At the DFT-r2SCAN level, GeSi₅ (Imm2) (-0.75% uniaxial strain along [010]) shows a lowest zone-center optical phonon frequency (negative if imaginary) of 124.2 cm-1, a κl,avg (300 K) of 65.03 W m-1 K-1 and a Tr(κL)/3 at room temperature with zero isotopic mass variance of 72.07 W m-1 K-1.

At the PET-OMAD-S (machine-learned potential) level, La3Rh2In3 (P-62m) shows a ΔHf of -0.68 eV per atom.

At the PET-OMAD-S (machine-learned potential) level, AgZnSn (F-43m) shows a lowest zone-center optical phonon frequency (negative if imaginary) of 107.3 cm-1.

According to DFT-HSE06, AgNiSn (P4₂/mmc) has a ΔHf of -0.04 eV per atom.

According to DFT-r2SCAN, MgSn2S2Se (I4/mmm) (on the lattice of MgPb2S2Se) has a median of the energy distribution of optical transitions of 3.240 eV.

At the PET-OMat-S (machine-learned potential) level, ZnSnS₂ (C2/m) shows a ΔHf of -0.41 eV per atom.

At the SevenNet-l3i5 (machine-learned potential) level, InB₄N₅ (I-4m2) (remark: without LO-TO splitting) shows an ω_max(Γ) of 1128 cm-1.

According to DFT-HSE06, LiScNiSi (F-43m) (-1.2% biaxial strain in the (001) plane) has a ρ_calc of 4.467 g/cm^3, an average nearest-neighbour interatomic distance of 2.558 Å, a smallest first-neighbour distance of silicon of 2.558 Å, a first-shell Si bond distance (max.) of 2.558 Å and a (001) out-of-plane strain of 0.928 %.

At the SG4 level, full-Heusler LiRhGa₂ shows a ΔHf of -0.57 eV per atom.

According to LMBJ, SrMgTi₂O₆ (Fm-3m) has a conduction-band effective mass of 0.77 mₑ.

According to DFT-HSE06, TaRu3AlZn (I4/mmm) has a volume per atom of 14.1 Å^3/atom.

At the DFT (LDA) level, SrPdH₆ (R-3m) (-2.25% uniaxial strain along [0001], other dimensions held) shows a one-third of the trace of the high-frequency dielectric tensor of 5.782, a polarization-averaged long-wavelength refractive index of 2.405 and a birefringence Δn (ne − no) of 0.095.